First-principles data

When tetragonal CoGa3 in P4_2/mnm (uniaxial strain ε = +2% along [100]) is calculated with DFT (PBE), the N(E) within ~0.4 eV of EF is 0.395 states/eV per atom, the strain energy is 3.153 meV atom⁻¹ and the uniaxial stress σ (positive in tension) is 3.136 GPa.
We ran DFT-LDA on trigonal Sn4S6SeTe in P3m1 and found that its N(E) within ~0.4 eV of EF is 0.400 states/eV per atom.
We ran DFT (PBEsol) on orthorhombic NbV3O8 in Cmmm and found that its N(E) within ~0.4 eV of EF is 0.443 states/eV per atom, its spin polarisation in the vicinity of the Fermi level is 79.85 % and its max. atomic spin moment ms is 1.030 μB.
We ran DFT (PBE) on monoclinic NbHf3O8 in P2/m (uniaxial strain ε = +2% along [010]) (remark: doubtful) and found that its N(E) within ~0.4 eV of EF is 0.290 states/eV per atom.